Simulation summary

Q: What does ωB97M(2)//PBE0-D3(BJ) give for the gas-phase reaction [CaCl2]2 → 2 CaCl2 (remark: not checked against measurements)?
A: The dissociation enthalpy (T = 298 K) is 219.7 kJ/mol.